diamond-cubic germanium, substitutional cobalt (Co$_{Ge}$), at the measured lattice, charge -2, spin 3/2, about Td symmetry, nucleus: Ge with 4 Ge at 2.44 to 2.45 Å, 6.18 Å from the atom with the most spin, mean of 12 alike / PBEsol on HSE06 geometries (remark: the isotropic part lacks core polarization) / isotropic ⁷³Ge hyperfine constant: -4.71 MHz / ⁷³Ge axial hyperfine parameter b (defined by A∥ = a + 2b): -0.29 MHz